DFT results

[PET-OMat-S (machine-learned potential)] Cd5Hg3S7Se (space group R3m) (remark: without LO-TO splitting): highest zone-center phonon = 276 cm⁻¹
[r²SCAN] CsRb3MnO4 (space group P-1): largest spin moment on one atom = 2.710 μB
[HSE06] AlInGa₂O₆ (space group P3̄m1), -0.5% biaxial strain in the (0001) plane: computed smallest direct gap = 3.995 eV
[r2SCAN+rVV10] Sn₂SbTaO₆ (space group Amm2): hole mass (harmonic mean over directions) = 0.608 m_e
[PET-OMat-S (machine-learned potential)] Li₃Mg₃Ag₂ (space group Amm2) (remark: without LO-TO splitting): highest zone-center phonon = 362 cm⁻¹
[r²SCAN] HfZrNi2Si4 (space group Pm) (remark: doubtful: it includes the strain energy of another functional's geometry): formation energy = -0.60 eV per atom
[PBE] LuNi₉Hg₂ (space group P4/mbm): largest spin moment on one atom = 0.410 μB
[PBEsol] ScZnInO₄ (space group R3m), +4.5% shear strain between [0001] and [11-20]: energy relative to the unstrained cell = 4.117 meV/atom, shear stress = 2.334 GPa